Computed values

## neodymium-doped wurtzite GaN (8.33% of cation sites), 0 GPa, Ga₄₄Nd₄N₄₈ quasirandom supercell, single configuration
r2SCAN+rVV10 results
remark: not checked against measurements
clamped static relative permittivity perpendicular to the c axis: 10.58
static relative permittivity ε_r along c at constant strain: 11.91

## indium-doped wurtzite GaN (8.33% of cation sites), (0001) film, in-plane biaxial strain -3%, a single quasi-random Ga₄₄In₄N₄₈ configuration
r2SCAN+rVV10 results
remark: not checked against measurements
clamped static relative permittivity perpendicular to the c axis: 9.11
static relative permittivity ε_r along c at constant strain: 10.49

## wurtzite AlN with In on 16.7% of the cation sites and Y on 16.7% of the cation sites, stress-free, one quasi-random Al32In8Y8N48 cell
HSE results
clamped static relative permittivity perpendicular to the c axis: 9.52
static relative permittivity ε_r along c at constant strain: 11.56

## lutetium-doped wurtzite Al₀.₈₃Sc₀.₁₇N (8.33% of cation sites), 0 GPa, Al₃₆Sc₈Lu₄N₄₈ quasirandom supercell, single configuration
r2SCAN+rVV10 results
clamped static relative permittivity perpendicular to the c axis: 9.01
static relative permittivity ε_r along c at constant strain: 11.83

## wurtzite-structure GaN, -1% biaxial strain in the (0001) plane of the film
r²SCAN results
remark: not checked against measurements
clamped static relative permittivity perpendicular to the c axis: 9.33
static relative permittivity ε_r along c at constant strain: 10.52

## boron-doped wurtzite GaN (4.17% of cation sites), (0001) film, in-plane biaxial strain -3%, a single quasi-random Ga₄₆B₂N₄₈ configuration
r2SCAN+rVV10 results
remark: not checked against measurements
clamped static relative permittivity perpendicular to the c axis: 8.92
static relative permittivity ε_r along c at constant strain: 10.36

## lanthanum-doped wurtzite GaN (33.3% of cation sites), (0001) film, in-plane biaxial strain -2%, a single quasi-random Ga₃₂La₁₆N₄₈ configuration
GGA-PBEsol results
remark: not checked against measurements
clamped static relative permittivity perpendicular to the c axis: 18.30
static relative permittivity ε_r along c at constant strain: 20.42

## wurtzite AlN with 25% Be and 25% Ti on the cation sublattice, 0 GPa, Al₂₄Be₁₂Ti₁₂N₄₈ quasirandom supercell, single configuration
HSE results
remark: functionals disagree widely
clamped static relative permittivity perpendicular to the c axis: 11.26
static relative permittivity ε_r along c at constant strain: 19.02

## wurtzite AlN with 16.7% Zn and 8.33% Ta on the cation sublattice, 0 GPa, Al₃₆Zn₈Ta₄N₄₈ quasirandom supercell, single configuration
r²SCAN results
clamped static relative permittivity perpendicular to the c axis: 8.99
static relative permittivity ε_r along c at constant strain: 10.76

## lanthanum-doped wurtzite AlN (4.17% of cation sites), 0 GPa, Al₄₆La₂N₄₈ quasirandom supercell, single configuration
r²SCAN results
clamped static relative permittivity perpendicular to the c axis: 8.64
static relative permittivity ε_r along c at constant strain: 10.34

## w-Al₀.₆₇Sc₀.₃₃N:(Si,C) with Si substituting 2.08% of cations and C substituting 2.08% of anions, 0 GPa, Al₃₁Sc₁₆SiCN₄₇ quasirandom supercell, single configuration
r2SCAN+rVV10 results
clamped static relative permittivity perpendicular to the c axis: 9.53
static relative permittivity ε_r along c at constant strain: 13.39

## wurtzite Al₀.₇₅Sc₀.₂₅N doped with Ti (12.5% of cation sites), charge-compensated by cation vacancies (4.17% of cation sites), 0 GPa, Al₂₈Sc₁₂Ti₆N₄₈ quasirandom supercell, single configuration
DFT-LDA results
clamped static relative permittivity perpendicular to the c axis: 11.13
static relative permittivity ε_r along c at constant strain: 30.20

## wurtzite GaN with 16.7% Mg and 16.7% Si on the cation sublattice, (0001) film, in-plane biaxial strain 0%, a single quasi-random Ga₃₂Mg₈Si₈N₄₈ configuration
GGA-PBEsol results
remark: not checked against measurements
clamped static relative permittivity perpendicular to the c axis: 10.07
static relative permittivity ε_r along c at constant strain: 11.14

## lanthanum-doped wurtzite Al₀.₆₇Sc₀.₃₃N (16.7% of cation sites), (0001) film, in-plane biaxial strain +2%, a single quasi-random Al₂₄Sc₁₆La₈N₄₈ configuration
r2SCAN+rVV10 results
remark: not checked against measurements
clamped static relative permittivity perpendicular to the c axis: 13.54
static relative permittivity ε_r along c at constant strain: 17.77

## lutetium-doped wurtzite AlN (25% of cation sites), 0 GPa, Al₃₆Lu₁₂N₄₈ quasirandom supercell, single configuration
r2SCAN+rVV10 results
clamped static relative permittivity perpendicular to the c axis: 8.97
static relative permittivity ε_r along c at constant strain: 11.44

## magnesium-doped wurtzite ZnO (33.3% of cation sites), (0001) film, in-plane biaxial strain -3%, a single quasi-random Zn₃₂Mg₁₆O₄₈ configuration
r2SCAN+rVV10 results
remark: not checked against measurements
clamped static relative permittivity perpendicular to the c axis: 6.99
static relative permittivity ε_r along c at constant strain: 7.55

## wurtzite ZnO doped with In (12.5% of cation sites), charge-compensated by cation vacancies (6.25% of cation sites), 0 GPa, Zn₃₉In₆O₄₈ quasirandom supercell, single configuration
GGA-PBEsol results
remark: not checked against measurements; the gap is narrow, which makes responses unsure
clamped static relative permittivity perpendicular to the c axis: 10.55
static relative permittivity ε_r along c at constant strain: 12.52

## wurtzite BeO with Zn on 41.7% of the cation sites, stress-free, one quasi-random Be28Zn20O48 cell
r2SCAN+rVV10 results
remark: not checked against measurements
clamped static relative permittivity perpendicular to the c axis: 8.64
static relative permittivity ε_r along c at constant strain: 8.99
ε∞ (E ⊥ c): 3.44
ε_∞,∥: 3.52

## wurtzite Al0.67Sc0.33N with Zn on 4.17% of the cation sites and O on 4.17% of the anion sites, stress-free, one quasi-random Al30Sc16Zn2N46O2 cell
HSE results
clamped static relative permittivity perpendicular to the c axis: 9.25
static relative permittivity ε_r along c at constant strain: 14.29

## wurtzite Al₀.₆₇Sc₀.₃₃N with 4.17% Mg and 4.17% Si on the cation sublattice, 0 GPa, Al₂₈Sc₁₆Si₂Mg₂N₄₈ quasirandom supercell, single configuration
r²SCAN results
clamped static relative permittivity perpendicular to the c axis: 9.53
static relative permittivity ε_r along c at constant strain: 12.83

## nonstoichiometric wurtzite-type Zn₀.₆₇Mg₀.₃₃O in which 6.25% of the oxygen positions are left empty and uncompensated, 0 GPa, Zn₃₂Mg₁₆O₄₅ quasirandom supercell, single configuration
GGA-PBEsol results
remark: not checked against measurements
clamped static relative permittivity perpendicular to the c axis: 8.86
static relative permittivity ε_r along c at constant strain: 9.94

## magnesium-doped wurtzite ZnO (16.7% of cation sites), (0001) film, in-plane biaxial strain -1%, a single quasi-random Zn₄₀Mg₈O₄₈ configuration
GGA-PBEsol results
remark: not checked against measurements
clamped static relative permittivity perpendicular to the c axis: 8.69
static relative permittivity ε_r along c at constant strain: 9.54

## w-ZnO:Mg with Mg at 50% of cation sites, filling adjacent (0001) cation layers successively, Zn₂₄Mg₂₄O₄₈ periodic cell, no epitaxial constraint, relaxed lattice
GGA-PBEsol results
remark: not checked against measurements
clamped static relative permittivity perpendicular to the c axis: 7.60
static relative permittivity ε_r along c at constant strain: 8.24

## wurtzite AlN with Mg on 8.33% of the cation sites and Hf on 8.33% of the cation sites, (0001) film at -2% biaxial strain, one quasi-random Al40Mg4Hf4N48 cell
r2SCAN+rVV10 results
remark: not checked against measurements
clamped static relative permittivity perpendicular to the c axis: 8.08
static relative permittivity ε_r along c at constant strain: 10.19